DFT results

rev-vdW-DF2 predicts that the band of the rock of CH3 bonded to three Mo (the higher in wavenumber of 2 such; one mode per cell) at the reacting site after the step NMe2* → NMe* + CH3* (earlier: NMe2 is adsorbed alone) on bare molybdenum (110) substrate (1.1 nm² cell) (remark: not checked against measurements; the product may have lower forms) has an IR intensity per cell with the field normal to the surface of 0.0 km/mol.
r2SCAN+rVV10 gives a single Au atom adsorbed on the bare (-111) surface of monoclinic ZrO2 a nearest-neighbour distance to O at the saddle point for the most facile hop of 2.46 Å, a zTS − z_top(clean) for the lowest-barrier hop of 1.35 Å, a QTAIM (Bader) charge at the saddle point of the lowest-barrier hop of -0.06 e and an abs(ms) of the adatom from Hirshfeld partitioning, saddle point of the lowest-barrier hop of 0.72 μB.